formula, system, theory, r_Si–Br (breaking bond) [Å], Mayer bond order of the breaking Si–Br bond, r_Ti–Cl (breaking bond) [Å], Mayer bond order of the breaking Ti–Cl bond, bond-forming Si···Cl distance [Å], Mayer bond order of the forming Si-Cl bond
the transition state of the gas-phase ligand exchange SiBr4 + TiCl4 → SiBr3Cl + TiBrCl3, singlet path, ωB97X-D3(BJ), 2.46, 0.70, 2.45, 0.62, 2.28, 0.72